Simulation summary

r²SCAN run on Ti3Fe8Pt intermetallic (space group P3m1, trigonal) finished: plasma frequency ωp = 2.30 eV, vF,rms = 1.87 ×10⁵ m/s, ρλ = 20.6 ×10⁻¹⁶ Ω m², plasma frequency along the direction where it is lowest = 2.25 eV, maximum plasma energy ħω_p = 2.32 eV, ρλ product along the best axis = 20.0 ×10⁻¹⁶ Ω m²